DFT results

double perovskite Sr2AlTaO6 [Fm-3m], In substituting for Ta, 1 in 4 / MS0 / computed maximum gap around the Fermi energy: 3.812 eV / computed HOMO-LUMO gap: 0.000 eV
orthorhombic LaHfAu2Ga2 [Amm2, No. 38], neutral missing Au atom (v_Au), 24-atom supercell / HISS (remark: doubtful: the average over energy may be far from the value at the Fermi level itself, and can even change the other way) / density of states within about 0.4 eV of the Fermi energy: 0.516 states/eV per atom
tetragonal YNb2Al4 [I4/mmm, No. 139], neutral Nb on the Al site (Nb_Al), 28-site supercell, all Δμ = 0 relative to the elemental phases / optB88-vdW (remark: doubtful: it includes the strain energy of another functional's geometry) / formation energy: 1.4 eV
tetragonal LiFeCl4(100) surface [I-4, No. 82], film 5.6 angstroms in thickness / r2SCAN meta-GGA / EA: 5.9 eV
orthorhombic Ru3Rh(100) surface [Imm2, No. 44], film 8.1 angstroms in thickness / r2SCAN+SOC (remark: doubtful: it includes the strain energy of another functional's geometry) / surface energy σ: 3.4 J/m2
CuAuF5 [C2/c], Li substituting for Cu, 1 in 4 / rVV10 / largest single-site spin moment (m_max): 0.607 μB
monoclinic Sn2SSe3 [P2/m, No. 10] / DFT-LDA (remark: doubtful: it includes the strain energy of another functional's geometry) / ΔHf: -0.4 eV atom⁻¹
tetragonal Hf4TiCN4 [I4/m, No. 87], neutral missing N atom (v_N), 30-atom supercell / HSE06 hybrid DFT / density of states within about 0.4 eV of the Fermi energy: 0.279 states/eV per atom
monoclinic La2Ir2Al2Ga [C2/m, No. 12] / HISS+SOC / density of states within about 0.4 eV of the Fermi energy: 0.423 states/eV per atom / energy relative to the composition-weighted average of La2Ir2Al3 and La2Ir2Ga3 in their C2/m forms: 3.667 meV/atom
orthorhombic Cd4HgS4Se(010) surface [Imm2, No. 44], film 8.3 angstroms in thickness / HISS / EA: 4.1 eV
orthorhombic AsS [P2_12_12_1, No. 19], substitutional O on the S site (O_S) (site 1 of 2), 1 of 16 replaced / HSE06+D3(BJ) / computed maximum gap around the Fermi energy: 2.465 eV / computed HOMO-LUMO gap: 2.465 eV; vs expt.: undoped AsS (realgar, P21/c): band gap 2.5 eV
tetragonal TaB2(100) surface [I4_1/amd, No. 141], film 4.8 angstroms in thickness / HSE06 hybrid DFT (remark: doubtful: it includes the strain energy of another functional's geometry) / surface energy σ: 2.9 J/m2
monoclinic RbGeFBr2 [P2_1/m, No. 11], substitutional Ga on the Ge site (Ga_Ge), 1 of 6 replaced / r2SCAN+D3(BJ)-ATM / computed HOMO-LUMO gap: 1.521 eV
orthorhombic IrNi6Ag5 [Immm, No. 71] / optPBE-vdW / total magnetic moment per atom: 0.2 μB per atom
tetragonal Co5Pt4 [I4/mmm, No. 139] / MEAM (force field) / GH: 84.90 GPa / Young's modulus (Voigt–Reuss–Hill average): 226.9 GPa / C11: 338.4 GPa / C12: 139.1 GPa / C13: 200.1 GPa / C33: 327.3 GPa
Ta2V3Co [R-3m], neutral V vacancy, 24-atom cell / MS-B86bl / density of states within about 0.4 eV of the Fermi energy: 1.083 states/eV per atom
cubic RuAl12(001) surface [Im-3, No. 204], film 7.5 angstroms in thickness / r2SCAN+rVV10 / surface energy σ: 1.3 J/m2
orthorhombic CsSc2F7 [Cmmm, No. 65] / WC / computed maximum gap around the Fermi energy: 5.465 eV / computed HOMO-LUMO gap: 5.465 eV
tetragonal BaCaZn(110) surface [P4/mmm, No. 123], film 8.2 angstroms in thickness / HSE06 hybrid DFT (remark: doubtful) / density of states within about 0.2 eV of the Fermi energy: 0.895 states/eV per atom
tetragonal Zr3NbCu2(101) surface [P4/mmm, No. 123], film 9.3 angstroms in thickness / WC (remark: doubtful: it includes the strain energy of another functional's geometry) / surface energy σ: 2.0 J/m2
monoclinic Sn8Bi2As3P [Pm, No. 6] / MACE-MPA-0 (machine-learned potential) / speed of sound (shear waves, polycrystal): 1.498 km/s / Debye temperature from elastic constants: 166.3 K
MoWNi8 [P2/m] / r2SCAN meta-GGA / Voigt-Reuss-Hill Poisson ratio ν_VRH: 0.377 / aggregate compressional wave velocity VP: 5.238 km/s / speed of sound (shear waves, polycrystal): 2.330 km/s / Debye temperature from elastic constants: 343.4 K
monoclinic SnPt3S2Se6 [Pm, No. 6], sheet, N = 2 layers / MS-B86bl (remark: doubtful) / EA: 4.6 eV
monoclinic MgAgF4(001) surface [P2_1/c, No. 14], film 8.1 angstroms in thickness / r2SCAN meta-GGA / mean distance to the closest neighbouring atom: 1.963 angstrom / film thickness (nucleus to nucleus): 7.106 angstrom / shortest interatomic distance d_min: 1.907 angstrom